{"formula": "Sn5Si", "sg": "P-3m1, trigonal", "case": "neutral missing Sn atom (site 5 of 5), 36-atom cell", "xc": "LDA", "calculated HOMO-LUMO gap [eV]": 0.000}
{"formula": "Mo2S3Se", "sg": "P3m1, trigonal", "case": "neutral missing S atom (site 2 of 3), 24-atom cell", "xc": "LDA", "calculated HOMO-LUMO gap [eV]": 0.184}
{"formula": "Mg3AsSb", "sg": "Pmm2, orthorhombic", "case": "neutral missing As atom, 30-atom cell", "xc": "PBE", "calculated HOMO-LUMO gap [eV]": 0.000}
{"formula": "tin diselenide", "case": "neutral missing Sn atom in a sheet, 36-atom cell", "xc": "HSE06", "calculated HOMO-LUMO gap [eV]": 0.228, "total spin magnetic moment of the cell [Bohr magnetons]": 4, "largest local spin magnetic moment μ_spin [Bohr magnetons]": 0.385}
{"formula": "SnGe3Si12", "sg": "P1", "case": "neutral Cu interstitial, 32-atom cell", "xc": "GFN1-xTB (tight binding)", "calculated HOMO-LUMO gap [eV]": 0.000}
{"formula": "sodium nitrite", "sg": "Imm2, orthorhombic", "case": "neutral missing O atom, 32-atom cell", "xc": "HSE06@PBE", "calculated HOMO-LUMO gap [eV]": 2.462, "total spin magnetic moment of the cell [Bohr magnetons]": 2, "largest local spin magnetic moment μ_spin [Bohr magnetons]": 0.477}
{"formula": "Ga3AsSb2", "sg": "Cmc21, orthorhombic", "xc": "PBEsol", "calculated HOMO-LUMO gap [eV]": 0.000}
{"formula": "Si3Ge2Sn", "sg": "Imm2", "case": "neutral H interstitial, 30-atom cell", "xc": "PBE", "calculated HOMO-LUMO gap [eV]": 0.000}
{"formula": "Cd5S2SeTe2", "sg": "Cm, monoclinic", "case": "Te-site As (site 2 of 2), 1 in 6", "xc": "PBEsol", "calculated HOMO-LUMO gap [eV]": 0.000}
{"formula": "In5Ga2AlSb8", "sg": "Amm2, orthorhombic", "case": "neutral In on the Sb site (next to 2 Ga and 2 In), 32-atom cell", "xc": "PBEsol+D3(BJ)", "calculated HOMO-LUMO gap [eV]": 0.000}
{"formula": "WMoS2Te2", "sg": "P-6m2, hexagonal", "case": "neutral missing W atom, 24-atom cell", "xc": "rev-vdW-DF2", "remark": "doubtful: the moment doesn't fit the electron count, so bands are partly filled on this k-mesh", "calculated HOMO-LUMO gap [eV]": 0.000}
{"formula": "Te", "sg": "P3121", "case": "Bi substituting for Te, 1 in 27", "xc": "LAK", "calculated HOMO-LUMO gap [eV]": 0.000}
{"formula": "ScGe2NbO8", "sg": "I-4, tetragonal", "case": "neutral missing Ge atom (site 1 of 2), 24-atom cell", "xc": "PBE0", "calculated HOMO-LUMO gap [eV]": 2.775, "total spin magnetic moment of the cell [Bohr magnetons]": 4, "largest local spin magnetic moment μ_spin [Bohr magnetons]": 0.723}
{"formula": "In2AlAs2Sb", "sg": "P3m1, trigonal", "case": "under -1.6% of biaxial strain in the (0001) plane (on the ordered crystal's own axes)", "xc": "PBEsol", "calculated HOMO-LUMO gap [eV]": 0.000}
{"formula": "tungsten disulfide", "case": "neutral S on the W site in a sheet, 36-atom cell", "xc": "HSE06", "calculated HOMO-LUMO gap [eV]": 0.869}
{"formula": "M'-yttrium tantalate", "sg": "P2/c, monoclinic", "case": "O-site N (3-fold site), 12.5% N", "xc": "PBE0", "calculated HOMO-LUMO gap [eV]": 3.030, "total spin magnetic moment of the cell [Bohr magnetons]": 1, "largest local spin magnetic moment μ_spin [Bohr magnetons]": 0.600}
{"formula": "tungsten sulfoselenide", "sg": "P3m1, trigonal", "case": "Se-site Bi (site 3 of 3), 16.7% Bi", "xc": "HSE06", "calculated HOMO-LUMO gap [eV]": 0.000}
{"formula": "In2Al2PAs3", "sg": "R3m", "case": "neutral In-on-P antisite, 32-atom cell", "xc": "LDA", "calculated HOMO-LUMO gap [eV]": 0.000}
{"formula": "MoSeTe", "sg": "P-6m2, hexagonal", "case": "Mo-site Fe (next to 6 Se), 1 in 8", "xc": "rev-vdW-DF2", "calculated HOMO-LUMO gap [eV]": 0.000}
{"formula": "Sc2Se2Te", "sg": "R3m, rhombohedral", "case": "neutral missing Se atom (3-fold site), under -1% of biaxial strain in the (0001) plane, 35-atom cell", "xc": "revPBE", "remark": "doubtful: the moment doesn't fit the electron count, so bands are partly filled on this k-mesh", "calculated HOMO-LUMO gap [eV]": 0.000}
{"formula": "Al4PAs2Sb", "sg": "R3m", "case": "neutral Al-on-Sb antisite, 32-atom cell", "xc": "PBE", "calculated HOMO-LUMO gap [eV]": 0.000}
{"formula": "β-Si3N4", "sg": "P63/m", "case": "neutral Li interstitial, 28-atom cell", "xc": "r²SCAN0", "calculated HOMO-LUMO gap [eV]": 0.000}
{"formula": "ZrSiSe", "sg": "P4/nmm", "xc": "LAK", "calculated HOMO-LUMO gap [eV]": 0.000}
{"formula": "4H-Ge", "sg": "P63/mmc", "case": "neutral Ge vacancy (site 2 of 2), 32-atom cell", "xc": "HSEsol", "calculated HOMO-LUMO gap [eV]": 0.000}